formula, symmetry, functional, result
B2 BePd, Pm-3m, r²SCAN, density of states N(E) averaged over approximately E_F ± 0.2 eV 0.394 states/eV per atom; average Fermi velocity 6.292 10⁵ m/s; shear modulus (VRH average) 68.78 GPa; polycrystalline Young's modulus (Hill) 183.8 GPa; elastic constant C11 252.4 GPa; elastic constant C12 153.8 GPa
MoCo2Ag, #123, LDA, density of states N(E) averaged over approximately E_F ± 0.2 eV 1.269 states/eV per atom; average Fermi velocity 2.336 10⁵ m/s